the reaction Mo((CH3)3CNH)(NH3)* → Mo((CH3)3CN)(NH3)* + H* on Mo/N-terminated β-Mo2N(001) was studied in rev-vdW-DF2 (remark: the program warned about an electronic state; the barrier may be too low, as DFT didn't follow the whole path), where its N-H separation at the saddle point for the dissociating bond equals 1.38 Å, its magnitude of the imaginary vibrational wavenumber at the saddle point, slab kept rigid equals 1295 cm⁻¹, its net Bader charge on the adsorbate in the activated complex equals -0.13 e and its ΔZPE‡ (forward) equals -0.20 eV.